Computed values

## clean α-Al2O3(0001) surface, surface Al atom (bonded to 3 O, and to O of the adsorbate; 0.1 Å above the adsorbate-free surface's top heavy atom; one of 3 alike) beside intact adsorbed W(CO)6, coverage 0.73 per nm²
PBEsol ΔSCF on r²SCAN+rVV10 geometries results
remark: its lab check passed, but had no case like this; its calibration, in a metal, may not carry over
Al 2p3/2 core ionization energy (relative to the vacuum level of the surface with no adsorbate, calibrated using one experimental peak): 78.80 eV

## bare, unpassivated (110) NiAl, surface Al atom (bonded to 6 Ni and 4 Al, and to Co of the adsorbate; level with the adsorbate-free surface's top heavy atom) beside intact adsorbed CoCp(CO)2, coverage 1.08 per nm²
PBEsol ΔSCF on r²SCAN+rVV10 geometries results
remark: its lab check passed, but had no case like this; its calibration, in a metal, may not carry over
Al 2p3/2 core-level binding energy relative to E_F (calibrated against one experimental peak): 72.45 eV

## bare AlN(10-10), surface Al atom (bonded to 3 N, and to N of the adsorbate; level with the adsorbate-free surface's top heavy atom; one of 3 alike) beside the adsorbed product of the step Hf(NMe2)4 → Hf(NMe2)3* + NMe2*, coverage 1.08 per nm²
r²SCAN ΔSCF on r²SCAN+rVV10 geometries results
remark: its lab check passed, but had no case like this; its calibration, in a metal, may not carry over; the product may have lower forms
Al 2p3/2 core ionization energy (relative to the vacuum level of the surface with no adsorbate, calibrated using one experimental peak): 77.95 eV

## bare, unpassivated (110) RuAl, surface Al atom (bonded to 6 Ru and 4 Al, and to Cl and Si of the adsorbate; level with the adsorbate-free surface's top heavy atom) beside reacted SiCl2 (split into ClSi (on Al and Ru) and Cl (on Al and Ru)), coverage 1.00 per nm²
RPBE ΔSCF on r²SCAN+rVV10 geometries results
remark: its lab check passed, but had no case like this; its calibration, in a metal, may not carry over; other products may be lower
Al 2p3/2 core-level binding energy relative to E_F (calibrated against one experimental peak): 72.65 eV

## clean (111) surface of aluminum, surface Al atom (bonded to 6 Al, and to N of the adsorbate; 0.5 Å above the adsorbate-free surface's top heavy atom) beside the adsorbed product of the step Hf(NMe2)4 → Hf(NMe2)3* + NMe2*, coverage 0.91 per nm²
RPBE ΔSCF on r²SCAN+rVV10 geometries results
remark: its lab check passed, but had no case like this; the product may have lower forms
Al 2p3/2 core-level binding energy relative to E_F (calibrated against one experimental peak): 73.05 eV
Al 2p3/2 BE shift from the substrate signal: 0.40 eV

## silanol-terminated SiO2 (α-cristobalite, (101) face) with 4.9 single ≡Si–OH sites per nm², Al atom (bonded to H and 2 C, and to O of the surface) of intact adsorbed AlHMe2, coverage 0.61 per nm²
PBEsol ΔSCF on r²SCAN+rVV10 geometries results
remark: its lab check passed, but had no case like this; its calibration, in a metal, may not carry over
Al 2p3/2 core ionization energy (relative to the vacuum level of the surface with no adsorbate, calibrated using one experimental peak): 78.60 eV

## Si(100)-(2×1), with one F on each dimer atom, Al atom (in C5H13AlO; bonded to 2 C and O, and to F of the surface) of reacted AlMe2(OiPr) (turned into C5H13AlFO (with F from the slab, on Si)), coverage 0.85 per nm²
r²SCAN ΔSCF on r²SCAN+rVV10 geometries results
remark: its lab check passed, but had no case like this; its calibration, in a metal, may not carry over; other products may be lower
Al 2p3/2 core ionization energy (relative to the vacuum level of the surface with no adsorbate, calibrated using one experimental peak): 79.20 eV